Simulation summary

With BLYP, we obtain for La2PtPdP2 in P-6m2 (+2% biaxial strain in the (0001) plane) (remark: without LO-TO splitting) a top optical phonon of 209 cm-1. With LDA, we obtain for chalcopyrite ZGP in I-42d (-0.5% equibiaxial strain in (110)) an energy relative to the unstrained cell of 0.572 meV/atom and a mean in-plane stress, positive in tension of -0.968 GPa. With PBEsol, we obtain for Cu5NiSn2 in I4/mmm (remark: doubtful) an energy of mixing from Ni3Sn and Cu3Sn in the Pm-3m structure of -0.769 meV/atom. With r2SCAN, we obtain for In3GaAs4 in P-4m2 (on the lattice of In3GaSb4) a lowest optical phonon at the zone centre (negative if imaginary) of 47.46 cm⁻¹.